DFT results

According to HSE06 on r2SCAN geometries, an In atom (bonded to 5 O; 3.64 Å from the defect) at an O vacancy holding one H (charge +1; as H on metal; the missing O was bonded to 3 In; nearest metals In at 1.9 Å, In at 2.0 Å, In at 2.1 Å, In at 3.6 Å and In at 3.7 Å) in non-crystalline In-Zn oxide of metal composition In:Zn = 5:1 (remark: such values missed their lab check, which had only other elements; a learned potential made the glass; the sign means little, as η is near 1) has a C_Q(¹¹⁵In) of 90 MHz.

At the RPBE+D4 level, S at the coincidence interface of Cu(111) with two sheets of 2H-MoS2 (1 solute per 1.04 nm², 19:12 surface unit cell match, twist angle 6.6°, MoS2 strain -0.2% and -0.2%) (remark: the same calculation in r2SCAN missed its lab check; an idealized interface, with no sites tried inside the MoS2) shows a Rice-Wang embrittlement energy per solute atom, signed negative for embrittlers and positive for cohesion enhancers, solute ending up on the Cu fracture surface of -1.01 eV.

According to r2SCAN ΔSCF on r2SCAN+rVV10 geometries, an O atom (bonded to C and Si, and to Ge of the surface) of intact adsorbed Si(OEt)4 on unpassivated germanium (100) in the p(2×2) tilted-dimer structure (0.78 nm⁻² coverage) (remark: its lab check passed, but had no case like this) has an O 1s BE (vs. E_vac of the adsorbate-free surface, one-point calibration to experiment) of 537.93 eV.

At the DD-PBE0 on HSE06 geometries level, Al on Hf's site next to interstitial Cu in monoclinic HfO2 (P21/c) (charge +3, spin 1/2, about C1 symmetry, nucleus: O with 1 Al at 2.03 Å, 3 Hf at 2.22 to 2.70 Å and 1 Cu at 2.36 Å, 2.47 Å from the atom with the most spin) shows an a_iso(¹⁷O) of -18.0 MHz, an anisotropic part b of the ¹⁷O hyperfine interaction (A∥ = a_iso + 2b) of -17.4 MHz, a CQ(¹⁷O) of -1.80 MHz and an atomic spin population (Voronoi partitioning) of 0.102 electrons.

At the r2SCAN+rVV10//rev-vdW-DF2 level, the reaction Ti(CH3)Cl3* → Ti(CH2)Cl3* + H* on Al-terminated γ-TiAl(110) precovered with 8.8 CH3 per nm² (surface cell area 1.37 nm²) (remark: the same calculation in rev-vdW-DF2 missed its lab check on clean surfaces' barriers; the surface itself rearranges; the layer has a lower arrangement that the search missed; the search may have missed a lower arrangement of the layer; may include a further rebuilding of the surface; the layer is metastable; only an estimate, as no saddle converged; the slab's lower magnetic state isn't used) shows an Ea from the adsorbed reactant of 1.36 eV.

According to PBEsol on HSE06 geometries, Hf on the Ga site next to a vacancy on the Ga sublattice in beta-gallium(III) oxide (C2/m, No. 12) (charge -1, spin 1/2, on the Ga site with 4 O at a mean 1.84 Å and the Ga site with 4 O at a mean 1.84 Å, about Cs symmetry, nucleus: Ga with 6 O at 1.93 to 2.11 Å, 1.99 Å from the atom with the most spin, mean of 2 alike) (remark: this charge is never the stable one) has an e²qQ/h for ⁶⁹Ga of 10.4 MHz and an atomic spin population (Voronoi partitioning) of -0.006 electrons.

According to HSE06 ΔSCF on r2SCAN+rVV10 geometries, a surface Ta atom (bonded to 5 O, and to Cl of the adsorbate; 1.9 Å below the adsorbate-free surface's top heavy atom) beside reacted HCl (split into Cl (on Ta) and H (on O)) on a-Ta2O5 with OH coverage of 4.7 nm⁻² (0.79 nm⁻² coverage) (remark: its lab check passed, but had no case like this; one small patch, and a learned potential made the glass; the surface is metastable, as it has a lower form; its calibration, in a metal, may not carry over; other products may be lower; less sure for a transition metal in a compound) has a Ta 4f7/2 BE (vs. E_vac of the adsorbate-free surface, one-point calibration to experiment) of 31.20 eV.

At the HSE06 (partly with r2SCAN force constants) + T-matrix and Boltzmann transport level, Al on C's site in 4H-SiC (P63mc) (4H polytype, hexagonal (h) C site, charge +4, 1 unpaired electron, Al relaxed off the site, like an interstitial beside a vacancy, no free-carrier scattering, 1e20 defects/cm³, averaged over directions) (remark: the same calculation in r2SCAN missed its lab check on dopants that give free carriers; the defect's scattering is probably a little low; leaves out scattering by the defect's spin or reorientation; rough, as its electronic state depends on the k-points) shows a phonon heat conductivity at a temperature of 200 K of 185 W m⁻¹ K⁻¹, a phonon heat conductivity at a temperature of 400 K of 97.9 W m⁻¹ K⁻¹ and a phonon heat conductivity at a temperature of 600 K of 72.0 W m⁻¹ K⁻¹.